DFT results

hexagonal C (P63/mmc), graphite-like structure, [2-1-10] tensile loading, zero lateral and shear stresses by r2SCAN+rVV10 -> distance between the C-C neighbours that the load stretches most (at 37.5% tensile strain) 1.837 Å